Crystal & Space group & Method & Result \\
\hline
AmNaO$_4$P & P3m1 & r2SCAN & hull distance 50 meV/atom; cohesion energy 5.26 eV per atom; mass density 6.58 g cm⁻³; ΔH$_f$ (incl. SOC) -2.638 eV per atom \\
FeNi$_6$V & P4/mmm & r2SCAN & volume dependence of the magnetic moment, ∂ln m/∂ln V 0.69; hydrostatic bulk modulus 225 GPa \\
AsSc$_6$Se$_3$ & P2$_1$/m & r2SCAN & worst-axis resistivity scaling figure of merit ρ$_0$ × λ 56.9 ×10⁻¹⁶ Ω m² \\
GaMgO$_4$V & P4$_1$22 & r2SCAN+U & Ga 4s PDOS per atom integrated over occupied states 0.5; DOS-weighted average of E − E$_{VBM}$ over occupied Ga 4s states -7.37 eV; Ga 4p PDOS per atom integrated over occupied states 0.8; DOS-weighted average of E − E$_{VBM}$ over occupied Ga 4p states -5.39 eV; V 3d PDOS per atom integrated over occupied states 3.1; DOS-weighted average of E − E$_{VBM}$ over occupied V 3d states -2.27 eV \\
Cu$_4$Mg$_3$ & I4/mmm & r2SCAN & mean atomic volume 15.1 Å³ per atom \\
BaSr3S4 & Cmmm & r2SCAN+rVV10 & average QTAIM charge of Ba 1.44 e; average QTAIM charge of Sr 1.53 e; average QTAIM charge of S -1.51 e \\
F$_2$Li$_5$O$_4$P & Amm2 & r2SCAN & mean atomic volume 9.1 Å³ per atom \\
RbTl2VCl5 & Immm & r2SCAN+U+rVV10 & unsigned on-site spin magnetic moment (V, w/ SOC) 2.43 Bohr magnetons \\